Calculated properties

With r2SCAN, we obtain for Ga substituting for Ge in Y2CdGe2 in P4/mbm (1 in 12) a substitution energy of 0.30 eV.
With r2SCAN, we obtain for Au-site Cd in rhombohedral Sn3Au2 in #167 (sublattice concentration 1/12) a substitution energy of 0.75 eV.
With PBEsol, we obtain for Ag substituting for Zn (next to 4 Te) in Zn3STe2 in C222 (1 in 12) a substitution energy of 1.00 eV.
With r2SCAN, we obtain for O-site N (site 2 of 3) in monoclinic V2HfSrO8 in #12 (sublattice concentration 1/32) a substitution energy of 5.31 eV.
With HSE06, we obtain for Ni-site Ge in L12 SnNi3 (sublattice concentration 1/24) (remark: doubtful: it includes the strain energy of another functional's geometry) a substitution energy of 0.28 eV.
Calculations on Ti substituting for Co in C15 TaCo2 in Fd-3m (1 in 16) with r2SCAN yield a substitution energy of -0.19 eV.
With HSE06, we obtain for Ti-site Mo (site 1 of 2) in tetragonal VTi2HfN4 in #99 (sublattice concentration 1/8) (remark: doubtful: it includes the strain energy of another functional's geometry) a substitution energy of 3.16 eV.
With HSE06, we obtain for Ta substituting for Ti in TiS in P63/mmc (1 in 18) (remark: doubtful: it includes the strain energy of another functional's geometry) a substitution energy of 1.23 eV.
Calculations on Cu-site Au (site 2 of 2) in tetragonal Cu3Pt in #139 (sublattice concentration 1/24) with HSE06 yield a substitution energy of 0.35 eV.
With HSE06, we obtain for Te-site P in tetragonal SnHgCu2Te4 in #121 (sublattice concentration 1/16) a substitution energy of 1.11 eV.
With rev-vdW-DF2, we obtain for Zn-site Al in orthorhombic Zn2HgCdTe4 in #25 (sublattice concentration 1/8) (remark: doubtful: it includes the strain energy of another functional's geometry) a substitution energy of 0.42 eV.
Calculations on N-site Ga in cubic silver tetracyanoborate (AgBC4N4) in #215 (sublattice concentration 1/16) with r²SCAN+D3(BJ) (remark: doubtful: it includes the strain energy of another functional's geometry) yield a substitution energy of 3.82 eV.